Hf3Zr3CoBi2 [P-62m], -0.5% equibiaxial strain in (0001) | PBEsol+DMFT | largest lasting moment of a d shell in the paramagnet 0.140 μB | largest instantaneous moment of a d shell 1.452 μB | mass enhancement of the quasiparticles 1.056